Crystal, Space group, Case, Theory, Lattice constant a [Å], Lattice constant c [Å], Density [g/cm³], Mean distance to the nearest neighbour [Å], Longest distance from K to its first shell of neighbours [Å]
K₂BiSbF₁₂, Cmmm, uniaxial [100] strain of +1.5%, PBEsol, 7.587, 9.841, 3.736, 2.041, 2.656